First-principles data

r2SCAN on HSE06 geometries gives arsenic at an interstitial site (As$_{i}$) in c-silicon (charge 0, spin 1/2, about Cs symmetry, nucleus: Si with 4 Si at 2.36 Å, 5.29 Å from the atom with the most spin, mean of 2 alike) a net unpaired spin inside the atomic Voronoi polyhedron of 0.010 electrons.